Simulation summary

Hg<sub>2</sub>CdMgSe<sub>4</sub> in I-42m (uniaxial strain ε = -1.6% along [100]) was studied in GW (G₀W₀@r²SCAN), where its calculated band gap equals 1.06 eV.